{"formula": "amorphous SiO2 with 4.1 OH per nm²", "case": "band of the bend of OH bonded to Si (mixed with the Si-O stretch of OH bonded to Si; motion of the slab's own bonds; the 3rd highest in wavenumber of 3 such; one mode per cell) at the reacting site before the step O-H* + Si(nPr)(OMe)3 → O-Si(nPr)(OMe)2* + MeOH, 1.5 nm² cell", "xc": "PBEsol", "remark": "not checked against measurements; one small patch, and a learned potential made the glass; less sure, as it couples to atoms that were held", "infrared band strength per cell for out-of-plane polarisation [km/mol]": 23}
{"formula": "clean Si(111)-2×2 with adatoms", "case": "band of the rock of BH3 bonded to Si (2 modes per cell) at the reacting site after the step B2H6(g) → BH3* + BH3(g) (at an adatom and the nearest rest atom (bare Si and bare Si)), 1.5 nm² cell", "xc": "rev-vdW-DF2", "remark": "not checked against measurements; the product may have lower forms", "infrared band strength per cell for out-of-plane polarisation [km/mol]": 0.0}
{"formula": "β-Si3N4(0001) with NH2 and NH coverages of 6.0 and 6.0 nm⁻²", "case": "band of the rock of NH2 bonded to Si (2 modes per cell) at the reacting site before the step N-H* + SiMe2(NMe2)2 → N-SiMe(NMe2)2* + CH4, 1.5 nm² cell", "xc": "r2SCAN+rVV10", "remark": "not checked against measurements; less sure, as it couples to atoms that were held", "infrared band strength per cell for out-of-plane polarisation [km/mol]": 6.3}